Calculated properties

AlCoCuW (P4mm, tetragonal), uniaxial strain ε = +2% along [100] by r2SCAN → electronic density of states near the Fermi level (within about 0.2 eV) 0.501 states/eV per atom, mean Fermi velocity ⟨v_F⟩ 3.987 10⁵ m/s, ΔE vs. the undeformed cell 3.222 meV/atom, uniaxial stress σ (positive in tension) 3.927 GPa
Pd2NiCd (Pmm2), on the lattice of Pd2NiZn by PBEsol → net spin moment 0.09 μB per atom
rock-salt ZrN (Fm-3m) by PET-OMAD-S (machine-learned potential) (remark: without LO-TO splitting) → ω_max(Γ) 504 cm⁻¹
Mo2SSe3, two-dimensional crystal, ε_xx = +4%, other strain components zero, x ∥ shortest lattice vector by HSE06 → calculated minimum direct band gap 1.760 eV
YInN2 (P4/mmm) by LDA (remark: without LO-TO splitting) → ω_max(Γ) 476 cm⁻¹
Au2Bi (Fd-3m, cubic), under 1.5 GPa pressure by LDA → electronic density of states near the Fermi level (within about 0.2 eV) 0.225 states/eV per atom
Al2InN4Y (Pmm2, orthorhombic) by PET-MAD-S 1.6+D3(BJ) (machine-learned potential) (remark: without LO-TO splitting) → ω_max(Γ) 720 cm⁻¹
Th5Sn3 (P63/mcm) by PBEsol → Voigt–Reuss–Hill shear modulus 36.66 GPa, VRH Young's modulus 94.91 GPa, C11 142.9 GPa, C12 71.78 GPa, C13 35.16 GPa, C33 130.0 GPa
C3Si3SnTa (Pmm2, orthorhombic), in the GeSi3C3Sn lattice by PBEsol → electronic density of states near the Fermi level (within about 0.2 eV) 0.232 states/eV per atom
Cu2In3 (C2/m, monoclinic) by PET-MAD-S 1.6 (machine-learned potential) → E_f 0.11 eV/atom
2H-CuAlO2 (P63/mmc) by PBE0 → calculated E_gap 4.21 eV
CdMg4STe4 (Imm2) by PBE → calculated minimum direct band gap 1.617 eV